TiMoN2 in P6_3/mmc, No. 194 | r²SCANh | formation energy -1.01 eV/atom